Calculated properties

[r2SCAN+rVV10] Ge2 S16 Se13 W8 in P1̄: mass density = 6.11 g cm⁻³, signed distance to the hull of all other phases (positive above) = 56 meV/atom, E_coh per atom = 4.65 eV/atom
[r2SCAN+rVV10] Tl2WO6 in P2/c: mass density = 9.88 g cm⁻³, signed distance to the hull of all other phases (positive above) = 27 meV/atom, E_coh per atom = 4.84 eV/atom
[HSEsol] Bi2Mg16Cd7Te23 in P1: mass density = 4.63 g cm⁻³
[DFT (r2SCAN)] Ge2 Si1 in P4₂/ncm: mass density = 4.25 g cm⁻³, signed distance to the hull of all other phases (positive above) = 50 meV/atom, E_coh per atom = 4.09 eV/atom
[DFT (r2SCAN)] Bi5NiPd10Te7 in Cm: mass density = 9.82 g cm⁻³, signed distance to the hull of all other phases (positive above) = 26 meV/atom, E_coh per atom = 3.49 eV/atom, DOS at the Fermi level = 0.42 per eV per atom
[r2SCAN+rVV10] Ba3 N6 O6 Sr1 W3 Zr1 in Cc: mass density = 7.76 g cm⁻³, signed distance to the hull of all other phases (positive above) = 81 meV/atom, E_coh per atom = 6.36 eV/atom
[r2SCAN+rVV10] Ni₇Ga₁₆CrS₃₂ (nickel gallium chromium sulfide) in C2/m: mass density = 3.96 g cm⁻³, signed distance to the hull of all other phases (positive above) = 10 meV/atom, E_coh per atom = 4.06 eV/atom
[DFT (r2SCAN)] C6 In1 Nb12 Si4 Sn1 in P6̄: mass density = 7.28 g cm⁻³, signed distance to the hull of all other phases (positive above) = 96 meV/atom, E_coh per atom = 6.69 eV/atom, DOS at the Fermi level = 0.40 per eV per atom
[DFT (r2SCAN)] B2 Ga1 O6 Sc1 in R3̄: mass density = 4.16 g cm⁻³, signed distance to the hull of all other phases (positive above) = 0 meV/atom, E_coh per atom = 6.44 eV/atom
[DFT (r2SCAN)] GeAs2 in Pbam: mass density = 4.86 g cm⁻³, signed distance to the hull of all other phases (positive above) = -24 meV/atom, E_coh per atom = 3.27 eV/atom
[DFT (r2SCAN)] Ir₄GaB₃ (iridium gallium boride) in Pmmm, no spin: mass density = 14.91 g cm⁻³, E_coh per atom = 6.37 eV/atom, DOS at the Fermi level = 0.273 per eV per atom
[DFT (r2SCAN)] InHf3N5 in Cmcm: mass density = 10.76 g cm⁻³, E_coh per atom = 6.45 eV/atom